DFT results

r2SCAN+rVV10 predicts that tin-doped ZrO2 in the polar Pca2_1 phase, Sn on 6.25% of cation sites ((001) film, 0% biaxial strain, one Zr30Sn2O64 SQS) has an average Z*_Born(Sn) of 4.61 e, an average Z*_Born(Zr) of 5.36 e and an average Z*_Born(O) of -2.66 e.